Computed values

Task: estimate the hybrid DFT (HSE06) result for ordered Mg₁.₅Zn₀.₅Pt₃Si in R3m (remark: doubtful: it includes the strain energy of another functional's geometry).
Answer: energy of mixing from Mg2Pt3Si and Zn2Pt3Si in the R-3m structure -6.405 meV/atom